{"formula": "N on O's site with added H near the interface of amorphous Al2O3 on amorphous InGaZnO4", "case": "2.7 Å into the amorphous InGaZnO4 from interface 2", "xc": "DFT-r2SCAN", "remark": "one site in one model; the defect moves or rebonds away from this site; an unsure charge correction; the passivant doesn't stay bonded at the defect; a nearby site is lower; a lower state of another sort isn't counted; includes a wider rearrangement of the stack; not checked against measurements", "binding energy (positive if bound) relative to interstitial H 4.7 Å into the amorphous InGaZnO4 (Fermi level at the VBM of amorphous InGaZnO4) [eV]": -0.86}